PBEsol on HSE06 geometries predicts that Sc on the Ga site complexed with Li on the Ga site in gallium nitride (GaN) (charge -1, spin 1/2, about C1 symmetry, nucleus: Sc with 4 N at 1.99 to 2.11 Å, part of the defect, 4.65 Å from the atom with the most spin) (remark: transition-metal guests' couplings missed their lab check) has a ⁴⁵Sc isotropic hfc constant of 1.03 MHz and an axial anisotropic part b of the scandium-45 hyperfine tensor (A∥ = a + 2b) of 1.63 MHz.
PBEsol on HSE06 geometries predicts that Ta on the Hf site complexed with Sc on the Hf site in HZO (HfZrO$_4$) (No. 7) (polar orthorhombic phase, Hf and Zr in alternate (001) planes, charge -1, spin 1/2, about C1 symmetry, nucleus: Sc with 7 O at 2.07 to 2.39 Å, part of the defect, 3.52 Å from the atom with the most spin) (remark: transition-metal guests' couplings missed their lab check) has a ⁴⁵Sc isotropic hfc constant of -0.89 MHz and an axial anisotropic part b of the scandium-45 hyperfine tensor (A∥ = a + 2b) of 0.17 MHz.